Calculated properties

Compound & Symmetry & Method & Result \\
\hline
Na4LaNp3Se8 & R-3m & DFT-HSE06 & calculated band gap E_g 1.7 eV \\
monoclinic Ga6PtMg & C2/m & DFT-r2SCAN & unscreened plasma frequency 5.89 eV; Fermi velocity v_F (rms) 8.63 ×10⁵ m/s; electrical resistivity times electron MFP 12.9 ×10⁻¹⁶ Ω m²; lowest Drude plasma frequency 5.48 eV; largest intraband plasma frequency 6.48 eV; product of resistivity and electron mean free path along the most favourable axis 10.7 ×10⁻¹⁶ Ω m² \\